DFT results

r2SCAN+rVV10 predicts that the cubic TiPtSn(100)/kesterite-type Cu₂ZnGeTe₄(001) interface has a work of separation of 1.94 J/m², a shortest distance across of 2.55 Å and an interface dipole of -0.375 eV.

r2SCAN+rVV10 with HSE06 band edges gives Ag(111) on baddeleyite-type HfO₂(111) an electron barrier of 1.80 eV.